[transition-state theory on ωB97M-V//r2SCAN+rVV10] a-SiO₂ with a surface OH coverage of 4.1 per nm², reaction O-H* + Hf(OtBu)4 → O-Hf(OtBu)3* + tBuOH (Hf(OtBu)4 = tetrakis(tert-butoxo)hafnium) at a full inhibitor layer of trimethoxy(propyl)silane (bound by Si(nPr)(OMe)3 + H* → SiC5H13O2* + CH4O; 2.8 per nm²), 1.45 nm² cell, gas at 10 Pa (remark: not checked against measurements; from a constrained structure, not a true saddle; one patch of a glass that a learned potential made; the final products' energy is unknown; the slab has a lower form; with estimated vibrations): log10 of the net rate per site in s⁻¹, ignoring competing reactions (150 °C) = -47.5, log10 of the net rate per site in s⁻¹, ignoring competing reactions (250 °C) = -40.0, log10 of the net rate per site in s⁻¹, ignoring competing reactions (350 °C) = -34.9